Formula & System & Functional & Remark & Result \\
\hline
InGaZnO₄ (amorphous, quench rate = 270 K/ps) & Ga atom (bonded to 4 O at 1.80 to 1.89 Å), quenched structure 6, no defects & HSE06 on r²SCAN geometries & such values missed their lab check; a learned potential made the glass & C_Q(⁷¹Ga) 22.0 MHz \\
amorphous multicomponent oxide with In, Ga and Zn cations in a mole ratio of 1:3:2 & Ga atom (bonded to 4 O at 1.82 to 1.86 Å), quenched structure 1, no defects & LAK on r²SCAN geometries & such values missed their lab check; a learned potential made the glass & C_Q(⁷¹Ga) 11.2 MHz \\
amorphous Ga2O3 & Ga atom (bonded to 5 O at 1.88 to 2.03 Å), defect-free, quenched sample 1 & LAK on r²SCAN geometries & such values missed their lab check; a learned potential made the glass & C_Q(⁷¹Ga) 9.3 MHz \\
amorphous In-Ga-Zn oxide (In:Ga:Zn = 1:2:1) & Ga atom (bonded to 5 O at 1.83 to 2.08 Å), defect-free, quenched sample 1 & r²SCAN & such values missed their lab check; a learned potential made the glass & C_Q(⁷¹Ga) -17.7 MHz; electric-field-gradient (EFG) asymmetry η 0.62 \\
amorphous Ga-Zn oxide (Ga:Zn = 2:1) & Ga atom (bonded to 4 O; 3.64 Å from the defect) at interstitial H (charge -1; as a hydroxyl; nearest metals Ga at 2.5 Å, Ga at 2.5 Å, Zn at 2.6 Å, Zn at 2.7 Å and Ga at 3.1 Å) & LAK on r²SCAN geometries & such values missed their lab check; a learned potential made the glass; metals trap two of the electrons, and in HSE06 such forms are almost never as stable as charge +1; includes a lasting rearrangement of the glass & C_Q(⁷¹Ga) -18.8 MHz \\
amorphous multicomponent oxide with In, Ga and Zn cations in a mole ratio of 3:1:1 & Ga atom (bonded to 4 O; 3.45 Å from the defect) at interstitial H (charge +1; as a hydroxyl; nearest metals In at 2.4 Å, In at 2.5 Å, In at 2.6 Å, Ga at 3.1 Å and In at 3.1 Å) & LAK on r²SCAN geometries & such values missed their lab check; a learned potential made the glass & C_Q(⁷¹Ga) -13.2 MHz \\
non-crystalline Ga-Zn oxide of metal composition Ga:Zn = 5:1 & Ga atom (bonded to 4 O at 1.85 to 1.89 Å), quenched structure 1, no defects & r²SCAN & such values missed their lab check; a learned potential made the glass & C_Q(⁷¹Ga) -13.9 MHz; electric-field-gradient (EFG) asymmetry η 0.51 \\
amorphous In-Ga-Zn oxide (In:Ga:Zn = 3:1:2) & Ga atom (bonded to 5 O; 3.77 Å from the defect) at interstitial H (charge +1; as a hydroxyl; nearest metals Ga at 2.7 Å, In at 2.8 Å, In at 2.8 Å, In at 2.8 Å and Zn at 2.9 Å) & HSE06 on r²SCAN geometries & such values missed their lab check; a learned potential made the glass; includes a lasting rearrangement of the glass; the sign means little, as η is near 1 & C_Q(⁷¹Ga) 17.2 MHz \\
amorphous In-Ga-Zn oxide (In:Ga:Zn = 1:3:6) & Ga atom (bonded to 4 O and 1 H; to 4 O without the defect; 1.90 Å from the defect) at an O vacancy holding one H (charge -1; as H on metal; the missing O was bonded to 2 Ga and 2 Zn; nearest metals Ga at 1.3 Å, Zn at 1.8 Å, Zn at 2.0 Å, Zn at 3.1 Å and Ga at 3.6 Å) & HSE06 on r²SCAN geometries & such values missed their lab check; a learned potential made the glass; metals trap two of the electrons, and in HSE06 such forms are almost never as stable as charge +1; includes a lasting rearrangement of the glass & C_Q(⁷¹Ga) 14.4 MHz \\